Simulation summary

1. HfSSe-on-HfS2 bilayer, with the HfSSe layer ordered S-Hf-Se upward, going from AbC AbC to AbC BcA stacking by sliding, stacking written from the bottom layer up, anion sites capitalized, lattice mismatch fully accommodated by strain: LDA (remark: not checked against measurements) max. interlayer shear stress τ_max leaving AbC AbC stacking order 565 MPa